First-principles data

r²SCAN+rVV10//rev-vdW-DF2 gives O₂* dissociation to 2 O* on CO/Rh(111) at a coverage of 9.9 CO/nm² (lateral cell area: 1.01 nm²) (remark: not checked against measurements; the slab's lower magnetic state isn't used) a reaction energy for separately adsorbed reactants and products of -2.44 eV.